Q: What does RPBE give for a perfect crystal of bcc Mo (pulled normal to (112) at 0 K with the lateral lattice held and no shear, in its smallest cell, which allows no slip) (remark: not checked against measurements)?
A: The theoretical strength σth (maximum normal stress in tension) is 39.7 GPa.

Q: What does rev-vdW-DF2 give for COH adsorbed on Al/Ir-terminated IrAl(110) (remark: this method missed its lab check)?
A: The reaction energy to form it from the gases CH4, H2O and H2 is 1.43 eV.

Q: What does LAK give for H5Li4Rh in I4/mmm, No. 139 (r2SCAN structure)?
A: The ballistic conductance per unit area across the (001) plane is 0.418 ×10¹⁵ S/m², the ballistic conductance per unit area across the (100) plane is 0.387 ×10¹⁵ S/m², the ballistic conductance per unit area across the (110) plane is 0.361 ×10¹⁵ S/m², the ballistic conductance per unit area across the (101) plane is 0.434 ×10¹⁵ S/m² and the ballistic conductance per unit area across the (111) plane is 0.437 ×10¹⁵ S/m².

Q: What does r2SCAN+rVV10 give for one H2O molecule in SiO2 glass with six Si atoms per OH group (represented by Si36O75H6) (at one cell's bottleneck, in a ring of 7 Si and 7 O atoms, centred 2.04 Å from the nearest atom of the undisturbed glass, closest contact H to O 1.97 Å, at the transition state) (remark: the glass is a bond-switching model)?
A: The harmonic vibrational frequency of the guest's highest mode with the glass atoms frozen is 3850 cm⁻¹, the ω_harm of the guest (2nd highest mode, fixed host) is 3750 cm⁻¹, the 3rd highest harmonic normal-mode frequency of the gas species with the glass network fixed is 1620 cm⁻¹, the harmonic vibrational frequency of the guest's 4th highest mode with the glass atoms frozen is 500 cm⁻¹, the harmonic vibrational frequency of the guest's 5th highest mode with the glass atoms frozen is 370 cm⁻¹ and the harmonic vibrational frequency of the guest's 6th highest mode with the glass atoms frozen is 310 cm⁻¹.

Q: What does r2SCAN give for an O atom (bonded to 2 In, 1 Ga and 1 Zn; to 3 In and 1 Ga without the defect; 2.97 Å from the defect) at an O vacancy holding one H (charge +1; as H on metal; the missing O was bonded to 1 In, 2 Ga and 1 Zn; nearest metals Zn at 2.0 Å, Ga at 2.2 Å, In at 2.3 Å, Zn at 3.3 Å and Ga at 3.4 Å) in amorphous InGaZnO4 (remark: such values missed their lab check; a learned potential made the glass; includes a lasting rearrangement of the glass)?
A: The NQCC C_Q for ¹⁷O is -4.09 MHz and the quadrupolar asymmetry parameter ηQ is 0.50.

Task: estimate the transition-state theory on ωB97M-V//r2SCAN+rVV10 result for the reaction O-H* + TiBr4 → O-TiBr3* + HBr on methylated amorphous SiO2 (a model of SiOCH), with 2.8 Si-CH3 and 1.4 OH per nm² (1.45 nm² cell, gas at 10 Pa) (remark: r2SCAN+rVV10 missed its lab check on sticking probabilities; one patch of a glass that a learned potential made; the slab may have a lower form).
Answer: Arrhenius activation energy referenced to the adsorbed state at 250 °C 0.53 eV, common logarithm of the forward reaction rate coefficient (per second, from the adsorbed state) at 250 °C 7.8, log10 of the reverse rate constant in s⁻¹ at 250 °C 4.8 and log10 of the reactive sticking probability at 250 °C -4.7

Q: What does LDA on r2SCAN+rVV10 geometries give for a free-standing (011) film of 8 cation layers cut from antipolar orthorhombic (Pbca) Hf0.5Zr0.5O2 (indexed on a 10.0 × 5.2 × 5.1 Å cell, Hf and Zr in alternate planes, bare) (remark: not checked against measurements)?
A: The surface energy per unit area (mean of both faces) is 1.98 J m⁻², the energy measured from that of the bulk P21/c monoclinic structure is 589.9 meV per cation, the E(parent bulk) − E(monoclinic P21/c bulk) is 26.8 meV per cation and the unsigned vacuum potential jump ΔV_vac between opposite faces is 0.05 eV.

Task: estimate the rev-vdW-DF2 result for the band of the Si-C stretch of CH3 bonded to Si (mixed with the wag of SiH2 bonded to C and Ge; one mode per cell) at the reacting site after the step SiH3CH3(g) → SiH2CH3* + H* (at the two atoms of one dimer (bare Ge and bare Ge)) on otherwise H-passivated Si(001)-(2×1) surface (2.4 nm² cell) (remark: not checked against measurements; the product may have lower forms).
Answer: out-of-plane IR intensity per cell 15 km/mol

Q: What does rev-vdW-DF2//r2SCAN+rVV10 give for the reaction O-H* + Ru(tmm)(CO)3 → O-Ru(CO)3(tmm·H)* (Ru(tmm)(CO)3 = tricarbonyl(trimethylenemethane)ruthenium) at a full inhibitor layer of butylphosphonic acid (bound by BuPO3H2 + OH* → PC4H10O3* + H2O; 3.3 per nm²), less one molecule per cell, on amorphous HfO2 with 6.7×10¹⁴ OH/cm² (1.19 nm² cell) (remark: not checked against measurements; a product has no bond to the surface, and might desorb; one patch of a glass that a learned potential made)?
A: The reaction energy from the separated reactants to the adsorbed products is -0.38 eV.

Q: What does PBEsol give for wurtzite GaN doped with 8.33% Gd on the cation sites ((0001) film at 0% biaxial strain, one quasi-random Ga44Gd4N48 cell, lowest unconstrained path found for polarization reversal in 48 formula units) (remark: not checked against measurements)?
A: The switching barrier Eb is 94.1 meV per formula unit.

Q: What does r2SCAN with HSE06 band edges + a polaron self-interaction correction give for a substitutional Ca impurity at the Sn site in tetragonal rutile O2Sn (remark: the host's gap may be too narrow; the carriers probably lie mostly on the host's atoms)?
A: The (-/2-) CTL above the VBM is 1.50 eV and the (-/2-) CTL below the CBM is 1.35 eV.

Q: What does scalar-relativistic r2SCAN give for an isolated neutral C–Ir atom pair (lowest electronic state found, spin-unrestricted)?
A: The N↑ − N↓ at 0.2 Å separation is 1, the N↑ − N↓ at 0.25 Å separation is 1, the N↑ − N↓ at 0.3 Å separation is 1, the N↑ − N↓ at 0.35 Å separation is 1, the N↑ − N↓ at 0.4 Å separation is 1 and the N↑ − N↓ at 0.45 Å separation is 1.

Task: estimate the LAK on r2SCAN geometries result for an O atom (bonded to 1 In, 1 Ga and 1 Zn; 3.07 Å from the defect) at an O vacancy holding one H (charge +1; as H on metal; the missing O was bonded to 3 Ga; nearest metals Ga at 1.8 Å, Ga at 2.0 Å, Ga at 2.1 Å, Ga at 2.8 Å and Ga at 3.4 Å) in amorphous InGaZnO_x (In/Ga/Zn molar ratio 1/4/1) (remark: such values missed their lab check; a learned potential made the glass).
Answer: NQCC C_Q for ¹⁷O 4.78 MHz

Q: What does r2SCAN-D4//ωB97X-D3(BJ) give for the gas-phase dissociative ionization e⁻ + Co(iPr-amd) → Co + iPr-amd⁺ (rearranged) + 2 e⁻ (iPr-amd: N,N'-diisopropylacetamidinato) (remark: not checked against measurements)?
A: The thermochemical threshold at 0 K is 8.73 eV.

Q: What does HSE06 ΔSCF on r2SCAN geometries give for the H–vacancy complex (H_i–V_Ge) in tetragonal GeO2 (charge -3, atom: O with 2 Ge at 1.76 Å, 2.0 Å from the defect) (remark: such values missed their lab check)?
A: The EB(O 1s) − EB(O 1s, perfect crystal) is -2.64 eV.

Q: What does PBE0-D3(BJ) give for gaseous InBr3(py) (py: pyridine)?
A: The μ is 8.36 D, the energy of the highest-lying occupied molecular orbital is -7.84 eV, the computed H-L gap is 5.40 eV, the ZPE correction to the electronic energy is 245.5 kJ mol⁻¹, the S°(298 K) is 493 J/(mol K) and the strongest IR band position (harmonic) is 264 cm⁻¹.

Q: What does r2SCAN + dilute-defect thermodynamics with r2SCAN vibrations give for a native Cu interstitial in AlCu3 in Pmmn, No. 59 (Cu-Cu dumbbell on Cu's site, oriented about ⟨10-1⟩, with the a axis shorter than b) (remark: not checked against measurements)?
A: The log10 of the equilibrium defect site fraction (per lattice site) at 400 °C, on-stoichiometry is -21.0, the log₁₀ of the thermal-equilibrium defect concentration per lattice site at 400 °C for an 0.2 at.% Al excess is -21.1 and the log₁₀ of the thermal-equilibrium defect concentration per lattice site at 400 °C for an 0.2 at.% Cu excess is -20.9.

Q: What does ωB97M-V/C-PCM//B3LYP-D4 give for the aqueous SiF3-OPO(OH)2 + HF reaction (Si–O cleavage, cluster model of phosphosilicate glass) (3 further explicit waters, etchant at 1 mol/L, associative path) (remark: this method missed its lab check; the change with temperature is unreliable)?
A: The common logarithm of the transition-state theory (TST) rate per bond per second in 1 molar etchant at 80 °C is 5.6.

Q: What does HSE06 give for interstitial H near the Si(111)/SiO2 interface (5.3 Å into the amorphous SiO2 from interface 2, bonded to 1 O at charge +1, bonded to 1 Si at charge -1) (remark: one site in one model; one charge is only metastable; this method missed its lab check; includes rebonding)?
A: The total mass-weighted displacement, +1/0 is 3.5 amu^½ Å.

Task: estimate the binary-encounter-Bethe (BEB) theory on Hartree-Fock orbitals with an ωB97M-V threshold result for gaseous Bi(OMe)2 (name: dimethoxobismuth) (remark: not checked against measurements).
Answer: total ionization cross section at an incident electron energy of 50 eV 12.0 Å², total ionization cross section at an incident electron energy of 70 eV 12.8 Å², total ionization cross section at an incident electron energy of 100 eV 12.6 Å², total ionization cross section at an incident electron energy of 200 eV 10.1 Å², total ionization cross section at an incident electron energy of 500 eV 5.98 Å² and total ionization cross section at an incident electron energy of 1000 eV 3.64 Å²

Q: What does ωB97X-D3(BJ) give for the gas-phase ligand exchange TiBr4 + SiH3N(CH3)2 → Ti(N(CH3)2)Br3 + SiH3Br?
A: The entropy of the singlet transition state relative to the separated reactants at 298 K and 1 bar is -191.9 J/(mol K) and the zero-point energy correction to the activation enthalpy from separated reactants (singlet pathway) is 7.0 kJ mol⁻¹.

Task: estimate the HSE06 on r2SCAN geometries result for an O atom (bonded to 3 Zn; 3.31 Å from the defect) at an O vacancy holding one H (charge -1; as H on metal; the missing O was bonded to 1 In, 2 Ga and 1 Zn; nearest metals Ga at 1.3 Å, In at 1.7 Å, Zn at 2.7 Å, Ga at 3.1 Å and Zn at 3.3 Å) in amorphous InGaZnO_x (In/Ga/Zn molar ratio 2/1/3) (remark: such values missed their lab check; a learned potential made the glass; metals trap two of the electrons, and in HSE06 such forms are almost never as stable as charge +1; the sign means little, as η is near 1).
Answer: NQCC C_Q for ¹⁷O 2.28 MHz

Q: What does r2SCAN+rVV10 give for monoclinic (P21/c) Hf0.5Zr0.5O2 with N on 3.12% of the anion sites and compensating vacancies on 1.56% of the O sites (clamped to the polar phase's (001) plane at +2% biaxial strain, in its own lowest orientation, one quasi-random Hf16Zr16O61N2 cell)?
A: The V per cation is 34.87 Å³ and the mean in-plane stress (tensile positive) is -0.2 GPa.

Q: What does harmonic transition-state theory on RPBE//rev-vdW-DF2 give for the reaction AlH(N(CH3)2)2* → Al(N(CH3)2)2* + H* on Al-terminated Al3Ti(110)?
A: The log10 of the rate constant of the forward reaction in s⁻¹ at 200 °C is 9.5, the log10 of the rate constant of the forward reaction in s⁻¹ at 300 °C is 10.2, the log10 of the rate constant of the forward reaction in s⁻¹ at 400 °C is 10.7, the log10 of the reverse rate constant in s⁻¹ at 300 °C, per site at unit coverages is 10.7 and the log10 of the probability of reaction per surface impingement from the gas at 300 °C is 0.0.

Q: What does r2SCAN on r2SCAN+rVV10 geometries give for the reaction Si-O + H2O → Si-OH + H-O of one molecule with one Si-O bond in amorphous-phase Hf2Si2O5N2 (at one 1.59 Å bond picked as typical, with the attacked Si bonded to 4 O, and the leaving O to 1 Si and 1 Hf at an angle of 129° to the bond) (remark: barely checked against measurements; a learned potential made the glass; other bonds change too; probably about 0.2 eV too low, to judge by coupled cluster on molecules; the search is unsure in glasses with a metal; includes the molecule's move from another atom, where it may react more easily; the attacked bond doesn't fully break)?
A: The activation energy Ea from the lowest-energy pre-reaction state at the bond is 1.41 eV.

Task: estimate the PBEsol result for Hf-substituted perovskite SrTiO3 (1 Hf on Ti sites per 4 formula units) ((001) film at -1% biaxial strain, space group P1) (remark: not checked against measurements; functionals give different space groups; for one orientation of the dopants).
Answer: lowest Γ-point optical phonon frequency (20-atom cell, no LO-TO splitting) 28 cm⁻¹ and ω_max(Γ) (optical modes, 20-atom cell, no LO-TO splitting) 832 cm⁻¹

Q: What does rev-vdW-DF2//r2SCAN+rVV10 give for the etch step (*Ge)2(*GeF)SiF + HF(g) → (*Ge)(*GeF)SiF2 + *GeH (HF breaking the Si-Ge back bond) on (2×1) Si0.5Ge0.5(100) with one fluorine atom chemisorbed on each atom of the surface dimers (at the Si that starts bonded to F at 1.59, Ge at 2.38, Ge at 2.38 and Ge at 2.46 Å, whose 2.38 Å bond breaks, 1.22 nm² cell) (remark: not checked against measurements; one random arrangement of the alloy)?
A: The energy change on adsorption of the intact reactant (negative if bound) is -0.51 eV and the ΔE (separated reactants → product) is -0.65 eV.

Task: estimate the ωB97M-V//PBE0-D3(BJ) result for the gas-phase reaction ZnCl(OiPr) → ZnCl(OH) + propene (remark: not checked against measurements).
Answer: ΔH‡_298K for a single step 249.4 kJ mol⁻¹, single-step Gibbs free energy barrier at 298 K and 1 bar 245 kJ mol⁻¹, single-step Gibbs free energy barrier at 500 K and 1 bar 242 kJ mol⁻¹ and single-step Gibbs free energy barrier at 700 K and 1 bar 238 kJ mol⁻¹

Q: What does r2SCAN give for Ni-for-Si substitution at the (110) twin boundary of MnP-structure NiSi (2.94 solute atoms per nm²)?
A: The minimum Ni–Si separation is 2.27 Å, the minimum Ni-Ni internuclear distance is 2.42 Å, the Bader charge on the nickel solute is -0.19 e and the expansion normal to the boundary relative to the clean boundary is -0.11 Å.

Task: estimate the HSE06 result for a Cl substitutional in cubic diamond (C) (charge +1, spin 1, about C2v symmetry, nucleus: C with 4 C at 1.48 to 1.56 Å, 1.48 Å from the atom with the most spin, mean of 4 alike).
Answer: isotropic ¹³C hyperfine coupling constant -9.35 MHz, anisotropic ¹³C HFC A_aniso (A∥ = A_iso + 2A_aniso) 0.49 MHz, Voronoi spin population of the atom -0.004 electrons, l = 0 projected spin population in the atom's PAW sphere -0.003 electrons and local p-channel spin population (PAW-sphere projection) -0.017 electrons

Task: estimate the PBEsol result for the tetragonal (P42/nmc) phase of HfO2 doped with Sc on 12.5% of cation sites, with 3.12% of the O sites vacant for charge compensation (clamped to the polar phase's (111) plane at +2% biaxial strain, in its own lowest orientation, one quasi-random Hf28Sc4O62 cell) (remark: not checked against measurements; the tetragonal cell is distorted, and is tetragonal only on average).
Answer: computed bandgap energy (counting any defect levels) 4.20 eV

Q: What does harmonic transition-state theory on optB88-vdW//rev-vdW-DF2 give for the reaction Ru(dmbd)(CO)3* → Ru(CH3C(CH)C(CH2)CH3)(CO)3* + H* on Ru(0001) precovered with 7.5 NH per nm² (1.59 nm² cell, dmbd: 2,3-dimethylbutadiene) (remark: the same calculation in rev-vdW-DF2 missed its lab check on clean surfaces' barriers; may be too fast, as any rise to the separated fragments isn't counted)?
A: The log10 of the rate constant of the forward reaction in s⁻¹ at 200 °C is 4.6, the log10 of the rate constant of the forward reaction in s⁻¹ at 300 °C is 6.2, the log10 of the rate constant of the forward reaction in s⁻¹ at 400 °C is 7.4 and the log10 of the reactive sticking coefficient at 300 °C, neglecting site blocking by the layer is 0.0.